MoO2Br2* dissociation to MoO2Br* + Br* on Al/Mo(321) with 5.4 Al atoms/nm² (A = 1.11 nm²) was studied in optB88-vdW//rev-vdW-DF2 (remark: the same calculation in rev-vdW-DF2 missed its lab check on clean surfaces' barriers), where its energy of the transition state relative to the gas-phase reactant equals -5.11 eV.
the reaction Ru(CH2CHCHCH2)(PhEt)* → Ru(cyclo[C(CHCH3)CHCHCHCHCH])(CH2CHCHCH2)* + H* on Ru(0001) precovered with 5.0 O per nm² (1.59 nm² cell, PhEt: ethylbenzene) was studied in RPBE//rev-vdW-DF2, where its energy of the transition state relative to the gas-phase reactant equals 0.95 eV and its energy of the transition state less that on the clean surface, both relative to the gas equals 0.80 eV.